1. baddeleyite-type HfO2, complex of a missing hafnium atom and interstitial hydrogen, net spin 0 μB at charge -1 and 1 μB at charge -2, in a metastable form at charge -2: r2SCAN (remark: one charge is never the lowest (negative U); one vibration describes it poorly; the host also self-traps holes; from an extrapolated curve; such barriers missed their lab check, and real ones can be far lower) classical barrier for hole capture at charge state -2 (configuration-coordinate diagram) 0.63 eV, non-radiative hole-capture barrier by Marcus theory, starting from charge state -2 0.34 eV
2. rutile GeO2 (P42/mnm), tungsten substituting for germanium, net spin 0 μB at charge +2 and 1 μB at charge +1: DD-r2SCAN (remark: such barriers missed their lab check, and real ones can be far lower) classical activation energy for electron capture at charge +2, from the CC diagram 1.21 eV, Marcus barrier for electron capture in charge state +2 1.20 eV, classical barrier for hole capture at charge state +1 (configuration-coordinate diagram) 0.32 eV, non-radiative hole-capture barrier by Marcus theory, starting from charge state +1 0.28 eV